Q: What does r2SCAN+rVV10 give for an unsupported (110) nanosheet comprising 8 cationic layers of m-ZrO₂ (P21/c) (ε∥ = +1.5% (biaxial), no surface passivation) (remark: not checked against measurements)?
A: The ⟨M–O⟩ bond length of 2-coordinated surface O atoms is 1.99 Å, the average q_Bader of surface O bound to 2 cations is -1.25 e, the ⟨M–O⟩ bond length of 3-coordinated surface O atoms is 2.13 Å and the average q_Bader of surface O bound to 3 cations is -1.32 e.

Task: estimate the r2SCAN+rVV10 result for a free-standing (001) film of 6 cation layers cut from monoclinic (P21/c) Hf0.5Zr0.5O2 (Hf and Zr in alternate planes, at +1.5% biaxial strain, bare) (remark: not checked against measurements).
Answer: mean cation–O bond length for 2-coordinate O on the higher-vacuum-level side 2.05 Å, mean atoms-in-molecules (AIM) charge per O atom bonded to 2 cations at the face whose vacuum level lies higher -1.28 e, mean cation–O bond length for 3-coordinate O on the higher-vacuum-level side 2.06 Å, mean atoms-in-molecules (AIM) charge per O atom bonded to 3 cations at the face whose vacuum level lies higher -1.28 e, mean cation–O bond length for 4-coordinate O on the higher-vacuum-level side 2.26 Å and mean atoms-in-molecules (AIM) charge per O atom bonded to 4 cations at the face whose vacuum level lies higher -1.37 e

Q: What does r2SCAN+rVV10 give for a free-standing (111) slab of polar orthorhombic (Pca21) HfO₂ with 5 cation layers (polar axis ∥ c, biaxial strain ε = +1.5%, 1 × (OH⁻ on the +P face, H⁺ on the −P face) added per 46 Å² surface cell) (remark: not checked against measurements)?
A: The avg. O bond length (O CN = 2, negative polar face) is 2.01 Å, the mean Bader charge on O atoms coordinated to 2 cations on the negatively poled surface is -1.28 e, the avg. O bond length (O CN = 3, negative polar face) is 2.16 Å, the mean Bader charge on O atoms coordinated to 3 cations on the negatively poled surface is -1.34 e, the avg. O bond length (O CN = 4, negative polar face) is 2.18 Å and the mean Bader charge on O atoms coordinated to 4 cations on the negatively poled surface is -1.33 e.